DFT results

| crystal | space group | case | method | remark | result |
|---|---|---|---|---|---|
| ZnO | - | V_O–Na_Zn pair, charge 0, spin 1/2, about Cs symmetry, nucleus: O with 4 Zn at 1.94 to 2.00 Å, 1.94 Å from the atom with the most spin, mean of 2 alike | PBEsol on HSE06 geometries | this charge is never the stable one | isotropic hyperfine interaction with the oxygen-17 nucleus -16.3 MHz; axial component of the ¹⁷O hyperfine tensor, (A∥ − A_iso)/2 -3.15 MHz; oxygen-17 quadrupole coupling constant (QCC) -1.04 MHz; Voronoi atomic spin population ρ 0.023 electrons |
| amorphous indium gallium zinc oxide with an atomic ratio of In:Ga:Zn = 10:1:1 | - | In atom (neighbours O at 2.19, 2.23, 2.23, 2.29 and 2.42 Å; H at 1.78 Å; nearest metal Zn at 2.94 Å; 1.78 Å from the defect) at an O vacancy holding one H (charge -1; as H on metal; the missing O was bonded to 4 In; nearest metals In at 1.7 Å, In at 1.9 Å, In at 2.6 Å, In at 2.6 Å and In at 4.0 Å) | r²SCAN | such values missed their lab check, which had only other elements; a learned potential made the glass; it may ionize in a larger cell; metals trap two of the electrons, and in HSE06 such forms are almost never as stable as charge +1 | C_Q(¹¹⁵In) -293 MHz; ηQ 0.26 |
| Cu(111) (clean surface) | - | N atom (in C6H18N3Sn; bonded to 2 C and Sn, and to Cu of the surface) of reacted Sn(NMe2)4 (split into C6H18N3Sn (on Cu) and C2H6N (on Cu)), coverage 0.67 per nm² | r²SCAN+rVV10 | other products may be lower | bond distance R(N–C) 1.47 angstrom; bond distance R(N–Sn) 2.22 angstrom; adsorbate–substrate bond distance d(N–Cu) 2.09 angstrom; perpendicular height above the outermost heavy atom of the adsorbate-free substrate 2.3 angstrom |
| diamond cubic Si | Fd-3m | Se on Si's site next to interstitial O, charge +1, spin 1/2, about Cs symmetry, nucleus: Si with 4 Si at 2.35 to 2.36 Å, 5.83 Å from the atom with the most spin, mean of 2 alike | PBEsol on HSE06 geometries | probably depends on the cell's size | Voronoi atomic spin population ρ 0.008 electrons |
| hydroxylated monoclinic HfO2(-111), with 2.3 terminal OH and 2.3 bridging OH per nm² | - | O atom (bonded to C, and to Hf of the surface) of intact adsorbed HCHO, coverage 0.76 per nm² | r²SCAN ΔSCF on r²SCAN+rVV10 geometries | not checked against measurements; a bond of the surface opens | ΔBE(O 1s) vs. O bonded to C in HCHO(g) -3.63 eV; ΔBE_initial(O 1s) vs. O bonded to C in HCHO(g) -1.11 eV; final-state contribution to the O 1s core-level shift relative to O bonded to C in gas-phase HCHO -2.52 eV |
| Ga2O3 in the amorphous phase | - | O atom (bonded to 3 Ga; 2.67 Å from the defect) at an O vacancy with one H 2.4 Å away (charge -1; as H on metal; the missing O was bonded to 4 Ga; the metals nearest to the vacant site are Ga at 1.2 Å, Ga at 1.5 Å, Ga at 3.2 Å, Ga at 3.4 Å and Ga at 3.4 Å) | LAK on r²SCAN geometries | such values missed their lab check; a learned potential made the glass; metals trap two of the electrons | ¹⁷O QCC (C_Q) 7.02 MHz |
| MoO2Cl2 adsorbate on a clean GaSb(110) substrate | - | coverage 0.63 per nm², intact | r²SCAN+rVV10 | - | total Bader charge summed over the adsorbate atoms, net of nuclear charge -0.64 e; vacuum-level change caused by the adsorbate 0.34 eV |
| amorphous Al2O3 with 7.2 F per nm² | - | ligand transfer F* + B(CH3)3 → CH3* + BF(CH3)2, which hands CH3 to a top Al atom (originally bonded to 2 O and 2 F), 1.11 nm² cell | HSE06-D3(BJ)//r²SCAN+rVV10 | r2SCAN+rVV10 missed its lab check on barriers; one patch of a glass that a learned potential made; the surface is metastable, as it has a lower form | intrinsic barrier from the adsorbed state 0.66 eV; ETS relative to the separated reactants 0.17 eV; energy barrier of the back reaction from the adsorbed products 0.18 eV |
| aqueous Sn(OH)3-OSn(OH)3 + HF reaction (Sn–O cleavage, SnO2 cluster model) | - | 6 further explicit waters, etchant at 1 mol/L, a path on which the metal first binds the new group | r²SCAN-D4/SMD//B3LYP-D4 | this method missed its lab check; in ωB97M-V/SMD it lies below a neighboring minimum, so is no barrier from that side; includes the metal's uptake of water; the metal may hold too few waters; forms with a further bridge, which can be much lower, were left out | ΔG(TS2, 2 H transfers) vs. separated reactants at 25 °C -115.3 kJ mol⁻¹ |
| initially bare β-Si3N4(10-10), then modified (2 N replaced by 3 O: 6.0 per nm²) | - | recoil ejection of Si from the surface, kick along the outward normal to the Si atom, which has 4 Si-O bonds to the surface and lies 2.42 Å below the highest atom, 1.32 nm² cell at 0 K | r²SCAN+rVV10 on r²SCAN geometries | not checked against measurements | unrelaxed binding energy of Si (cost of removal as a neutral atom, all atoms fixed) 20.86 eV |
| tetragonal BaTiO3 | P4mm | Ni on Ti's site | r²SCAN | the perfect host is probably unstable at 0 K; this charge state isn't settled | Bader charge on Ni for defect charge state q = +2 1.53 e |
| W diffusion along the Σ11 symmetric tilt grain boundary of fcc Ir with boundary plane (113) and tilt axis [1-10] | - | - | PBEsol | the same calculation in r2SCAN missed its lab check | [1-10] diffusion activation energy, migration plus any defect formation 3.15 eV; [33-2] diffusion activation energy, migration plus any defect formation 4.53 eV; activation energy in the easiest direction minus the bulk value -2.01 eV; minimum Qgb plus segregation energy, relative to lattice diffusion -2.07 eV |